Calculated properties

Formula  Symmetry  System  Functional  Remark  Result
the reaction AlI* → Al* + I* on Al/Rh-terminated RhAl(110) precovered with 7.9 P per nm²  -  1.01 nm² cell  harmonic transition-state theory on optB88-vdW//rev-vdW-DF2  the same calculation in rev-vdW-DF2 missed its lab check on clean surfaces' barriers; the surface itself rearranges; the layer rearranges into a lower form than its reference; the layer has a lower arrangement that the search missed; counts from the reactant's rearranged layer; the search may have missed a lower arrangement of the layer  log10 of the forward rate coefficient in s⁻¹ at 200 °C -2.9; log10 of the forward rate coefficient in s⁻¹ at 300 °C -0.2; log10 of the forward rate coefficient in s⁻¹ at 400 °C 1.6
pristine TiN(100)  -  one impact of a neutral 25 eV Ar atom, incident along the surface normal, impact point 0.1 Å from the centre of the widest gap among the topmost atoms, path 1.40 Å from one top N and 1.58 Å from another top N, substrate at 0 K, snapshot at maximum force on the projectile  RPBE on r2SCAN geometries  not checked against measurements; one trajectory, not a mean  E_pot − E_pot(slab at rest, projectile at ∞) 15.33 eV
bond-breaking step CH₃C(CH)CH₃* → CH₃CCH₃* + CH* on the Mo/Si-terminated (110) slab of tetragonal MoSi₂  -  -  optB88-vdW//rev-vdW-DF2  not checked against measurements  reaction energy relative to isolated adsorbed species, without coadsorbate interactions -0.45 eV
amorphous GeSe2  -  reaction Ge-Se + NH3 → Ge-NH2 + H-Se of one molecule with one Ge-Se bond, at one 2.4 Å bond picked for a low product, with the attacked Ge bonded to 4 Se, and the leaving Se to 1 Se and 1 Ge at an angle of 108° to the bond  rev-vdW-DF2 on r2SCAN+rVV10 geometries  not checked against measurements; a learned potential made the glass  insertion energy of the intact molecule from the gas phase to a site beside the bond in the empty glass 0.21 eV
nickel interstitial in amorphous InGaZnO₄  -  defect charge +2, ensemble average over cells  DFT-r2SCAN  a learned potential made the glass  Bader charge of Ni in the initial-state minimum before the hop 1.27 e; M_tot at the migration IS 2 μB; nearest-neighbor distance of Ni in the initial state of migration 1.99 Å; host strain energy at the start of the migration path 2.72 eV
Mo  Im-3m  Ru on a lattice site, supercell with 108 lattice sites  DFT-r2SCAN  -  atomic magnetic moment of ruthenium 0.00 μB
α-As₂Se₃  -  O at an interstitial site  DD-RSH-CAM  the guest may have taken a host atom's site  shortest O–As separation, defect charge +2 1.78 Å
OsAl  Pm-3m  Os vacancy (V_{Os}) diffusion, diffusion of a constituent element  DFT-r2SCAN  -  defect relaxation volume in the ground state -1.9 Å^3; relaxation volume at the saddle point 2.0 Å^3